Calculated properties

DFT (r2SCAN) gives bismuth oxyselenide in I4/mmm, no. 139 a theoretical band gap E_g of 0.82 eV.

DFT (PBEsol) predicts that TiRuRhAl in F4̄3m, no. 216 has a formation energy of -0.96 eV/atom.

DFT (PBEsol) predicts that TiPdNiAl in F4̄3m, no. 216 has a near-Fermi-level density of states (DOS, window half-width ≈ 0.2 eV) of 0.856 states/eV per atom, an average electron speed at the Fermi level of 2.928 10⁵ m/s, a VRH shear modulus G of 45.66 GPa, an isotropic Young's modulus in the Voigt–Reuss–Hill (VRH) scheme of 126.1 GPa, an elastic modulus C11 of 203.4 GPa and an elastic modulus C12 of 162.9 GPa.

MS0 predicts that MgLu2Zn in Fm-3m has an average volume per atom of 22.4 Å³/atom.

DFT (r2SCAN) gives KCuCl₂ in I4̄2d, no. 122 (under biaxial strain of -1.5% in the (001) plane) a static ε_r of 8.3.

DFT (r2SCAN) predicts that LaScTa₂O₈ in C2, no. 5 (under biaxial strain of -3% in the (100) plane) has a strain energy of 22.92 meV per atom and a direction-averaged in-plane stress σ_ip (positive for tension) of -10.38 GPa.

DFT (r2SCAN) gives FeCo₂PdN in P4/mmm, no. 123 (sheared by +1.12% between the [110] and [001] axes) (remark: without LO-TO splitting) a highest-frequency Γ mode without LO–TO splitting of 661 cm-1.

rev-vdW-DF2 predicts that MgCoGe in P4/nmm, no. 129 (under biaxial strain of -0.75% in the (001) plane) has an average volume per atom of 15.3 Å³/atom.